DFT results

Crystal & Space group & Case & Functional & Remark & Surface energy [J/m²] \\
\hline
AgPS3 & C2/m & (22-1)-oriented surface & r2SCAN+rVV10 & perhaps lowered by a distortion & 0.3 \\
HfTa3Ga2 & Fmm2 & (021) surface & DFT (r2SCAN) & - & 2.7 \\